Computed values

ZrIn(100) (P4/mmm, No. 123), terminated by a half-occupied layer of In over Zr by DFT-r2SCAN -> isotropic surface stress f (tensile positive) 0.9 N/m
MnVO4(112) (Imma, No. 74), terminated by a half-occupied layer of O over a half-occupied layer of Mn, a half-occupied layer of O and O, from the bulk band edges by r²SCAN+U -> ionization potential (IP) 7.0 eV
Ca4Ni3C5(001) (C2/m, No. 12), terminated by Ca over C by DFT-r2SCAN -> isotropic surface stress f (tensile positive) -0.1 N/m
TmAgSe$_{2}$ (thulium silver selenide) (P2$_{1}$2$_{1}$2$_{1}$), thulium on the silver site by DFT-HSE06 (remark: further charges may be stable; 4f levels left out) -> (2+/+) level relative to the valence band maximum 1.69 eV, (2+/+) level's depth below the conduction band minimum 0.37 eV
GdTe (Fm-3m), (110) surface, ending in half a plane of GdTe over GdTe by r²SCAN+rVV10 -> Gd surface-atom displacement along the outward normal, referenced to the slab center -0.53 Å, Te surface-atom displacement along the outward normal, referenced to the slab center 0.03 Å
Li2CaGeO4 (I-42m), Ni on Li's site by r²SCAN with HSE06 band edges -> 0–0 transition energy for hole capture starting from charge state 0 3.56 eV, Franck–Condon shift for hole capture at charge 0 1.12 eV, avg. phonon energy (h⁺ capture at q = 0) 58 meV, HR factor S, lower limit (h⁺ capture, charge state 0) 19.2, classical barrier height E_b for nonradiative h⁺ capture at q = 0 1.34 eV, PL peak position for radiative hole capture by the 0 charge state 2.44 eV
InAsSe3 (C2/m, No. 12), Se on the In site (SeIn), growth conditions giving the lowest defect formation energy by r²SCAN+rVV10 with HSE06 band edges -> E_form (E_F at midgap) 0.26 eV
GeSb2Te4 (R3m, No. 160), F at the Te position (FTe), Wyckoff position 3a at (0, 0, 0.44), chemical potentials most favourable to the defect by r²SCAN+rVV10 with HSE06 band edges (remark: further charges may be stable) -> ΔE_f(q = +1) with the Fermi energy at the VBM 1.37 eV, ΔE_f(q = -1) with the Fermi energy at the VBM 1.49 eV
YCuZnAs2(10-12) (P3m1, No. 156), terminated by As over Zn and, on the other side, terminated by As over YCu by DFT-r2SCAN -> mean surface excess energy per unit area 0.67 J/m², mean tensile surface stress averaged over in-plane directions 0.1 N/m
K2H7P3O9 (P-1), (010) surface, ending in H over KH, from the bulk band edges by DFT-r2SCAN -> ionization potential (IP) 6.7 eV
Mg2SnSiAs4(001) (I-4, No. 82), terminated by a half-occupied layer of MgSn over 2 As, from the bulk band edges by DFT-HSE06 -> electron affinity 3.8 eV
FeAlF5(010) (Immm, No. 71), terminated by F over FeAlF3 by r²SCAN+U -> occupied surface-state energy relative to the VBM 0.51 eV, bulk CBM minus lowest unoccupied surface-state energy 0.17 eV, isotropic surface stress f (tensile positive) 0.9 N/m